First-principles data

When the (010) surface plane of NiFeB2 [Pmn21, no. 31] (film 5.1 angstroms in thickness) is calculated with LDA (remark: doubtful: it includes the strain energy of another functional's geometry), the surface energy is 2.95 J/m².
We ran PET-OMat-S (machine-learned potential) on the (111) surface of Au [Fm-3m] (7.1 Å film) and found that its surface energy is 0.66 J/m². In experiments on Au (fcc, Fm-3m), the mean surface energy is 1.4 J/m².